| compound | system | functional | remark | smallest pseudocubic lattice constant [Å] | intermediate axis length of the pseudocubic unit cell [Å] | largest pseudocubic lattice parameter [Å] |
|---|---|---|---|---|---|---|
| m-phase HfO₂ (P21/c), Y dopant at 6.25% of cation sites, O vacancies at 1.56% (charge-compensating) and 3.12% (uncompensated) of O sites | zero stress, one Hf₃₀Y₂O₆₁ special quasirandom structure (SQS) | hybrid DFT (HSE06) | not checked against measurements | 5.149 | 5.184 | 5.310 |
| tetragonal (P42/nmc) Hf0.5Zr0.5O2 with Si on 6.25% of the cation sites | stress-free, one quasi-random Hf15Zr15Si2O64 cell | DFT-PBEsol | not checked against measurements; the tetragonal cell is distorted, and is tetragonal only on average | 5.035 | 5.054 | 5.186 |
| monoclinic (P21/c) ZrO2 with Be on 3.12% of the cation sites and compensating vacancies on 1.56% of the O sites | clamped to the polar phase's (111) plane at 0% biaxial strain, in its own lowest orientation, one quasi-random Zr31BeO63 cell | DFT (r2SCAN) | not checked against measurements; the monoclinic phase is strongly distorted | 5.117 | 5.198 | 5.404 |
| ZrO₂ in the tetragonal P42/nmc structure with Zn replacing 3.12% of the cations, charge-balanced by vacancies on 1.56% of the O sites | εxx = εyy = 0% referred to the polar phase's (001) plane, this phase's own lowest-energy orientation, one SQS realization, Zr₃₁ZnO₆₃ | DFT-PBEsol | not checked against measurements | 5.049 | 5.067 | 5.251 |
| tetragonal (P42/nmc) HfO2 with N on 3.12% of the anion sites and compensating vacancies on 1.56% of the O sites | clamped to the polar phase's (111) plane at -2% biaxial strain, in its own lowest orientation, Hf32O61N2 cell | r2SCAN+rVV10 | not checked against measurements; the tetragonal cell is distorted, and is tetragonal only on average | 5.059 | 5.069 | 5.181 |
| non-polar orthorhombic (Pbcn) HfO2 with Ba on 3.12% of the cation sites and compensating vacancies on 1.56% of the O sites | clamped to the polar phase's (001) plane at 0% biaxial strain, in its own lowest orientation, one quasi-random Hf31BaO63 cell | r2SCAN+rVV10 | not checked against measurements | 5.019 | 5.253 | 5.607 |
| yttrium-doped HfO₂, monoclinic P21/c polymorph, 6.25% cation-site substitution, 1.56% of O sites vacant as compensation | εxx = εyy = +3% referred to the polar phase's (001) plane, this phase's own lowest-energy orientation, one SQS realization, Hf₃₀Y₂O₆₃ | DFT (LDA) | not checked against measurements | 5.051 | 5.142 | 5.350 |
| Ti:Hf₀.₅Zr₀.₅O₂ in the antipolar Pbca phase, 6.25 cation% Ti | εxx = εyy = -3% referred to the polar phase's (001) plane, this phase's own lowest-energy orientation, one SQS realization, Hf₁₅Zr₁₅Ti₂O₆₄ | DFT (LDA) | not checked against measurements | 4.827 | 5.030 | 5.218 |